Simulation summary

r2SCAN meta-GGA predicts that a (01-15) slab of MgBa2B6O12 [R-3, #148] (outermost layer 2 O, subsurface O) has a surface energy of 0.45 J/m².
r2SCAN meta-GGA predicts that a (100) slab of orthorhombic PdTi martensite (outermost layer PdTi, subsurface PdTi) has a surface energy of 1.76 J/m².